Calculated properties

PBEsol run on WMoIr2O8 (#47) finished: density of states within about 0.4 eV of the Fermi level = 0.371 states/eV per atom
PBE+D3(BJ) run on 4H-zinc sulfide (#186) finished: lowest optical phonon at the zone centre (negative if imaginary) = 58.08 cm⁻¹
r²SCAN run on ordered Si0.5Sn0.5 (#160) finished: density of states within about 0.2 eV of the Fermi level = 0.116 states/eV per atom
PBEsol run on Sc2InGa3N6 (#6), (001) plane strained biaxially by +1% finished: lattice constant a = 5.418 Å, lattice constant b = 3.144 Å, lattice constant c = 7.555 Å, density = 6.424 g/cm³, mean distance to the nearest neighbour = 2.144 Å, shortest distance from Ga to its first shell of neighbours = 2.076 Å